| compound | space group | method | density of states within about 0.2 eV of the Fermi level [states/eV per atom] | shear modulus (Hill average) [GPa] | Young's modulus (Hill average) [GPa] | Poisson's ratio (Hill average) | Vickers hardness (empirical estimate) [GPa] | longitudinal speed of sound in a polycrystal [km/s] |
|---|---|---|---|---|---|---|---|---|
| GeSiSn2 | Fmm2 | PBEsol | 0.119 | 22.49 | 58.74 | 0.306 | 3.396 | 4.093 |